DFT results

substitutional N at a site 1.4 Å below the Mo(100) surface, N relaxes off the site
functional: rev-vdW-DF2
remark: this method missed its lab check on pure metals; metastable, as a structure with a displaced host atom lies lower
substitution energy (N taken from gaseous NH3 minus 3/2 H2, Mo returned to solid Mo): 0.37 eV
segregation energy (from the like site 4.6 Å deep, negative if this site is favored): -1.87 eV

Ga in place of one Si atom in the top plane of the Si-terminated tetragonal MoSi2(112) surface
functional: RPBE on rescaled rev-vdW-DF2 geometries
remark: the same calculation in rev-vdW-DF2 missed its lab check on pure metals
substitution energy (Ga taken from gaseous GaH3 minus 3/2 H2, Si returned to solid Si): -1.45 eV
segregation energy (from the like site 4.4 Å deep, negative if this site is favored): -0.98 eV